Task: estimate the r²SCAN+rVV10 result for Ba4N2BrCl (R-3m, rhombohedral).
Answer: hole mass (in the ab plane) 1.8 m_e and hole mass (along c) 3.2 m_e

Task: estimate the r²SCAN+rVV10 result for BaAlSbS4 (P2_1/m, monoclinic).
Answer: hole mass (at 2° from [101]) 1.1 m_e, hole mass (along b) 2.4 m_e and hole mass (at 9° from [10−1]) 5.6 m_e

Q: What does r²SCAN+rVV10 give for Rb7H5S (Cmcm, orthorhombic)?
A: The hole mass (along a) is 1.1 m_e.

Task: estimate the r²SCAN+rVV10 result for AsP3 (Cm, monoclinic).
Answer: hole mass (at 8° from c) 0.087 m_e, hole mass (at 8° from the normal to the bc plane) 0.50 m_e and hole mass (along b) 0.88 m_e

Q: What does r²SCAN+rVV10 give for C16H12I2N4 (P2_1/c, monoclinic)?
A: The hole mass (at 5° from c) is 0.86 m_e and the hole mass (at 5° from the normal to the bc plane) is 9.2 m_e.

Q: What does r²SCAN+rVV10 give for CsKPdTe2 (Imm2, orthorhombic)?
A: The hole mass (along b) is 0.32 m_e, the hole mass (along a) is 1.2 m_e and the hole mass (along c) is 2.5 m_e.

Task: estimate the r²SCAN result for LiTl2Rh3F12 (R-3m, rhombohedral).
Answer: hole mass (in the ab plane) 4.5 m_e and hole mass (along c) 27 m_e

Task: estimate the r²SCAN+U+rVV10 result for NH4Fe(SO4)2·2H2O (P1, triclinic).
Answer: hole mass (at 3° from [1−1−1]) 4.4 m_e, hole mass (at 25° from the normal to the bc plane) 15 m_e and hole mass (at 16° from [1−11]) 37 m_e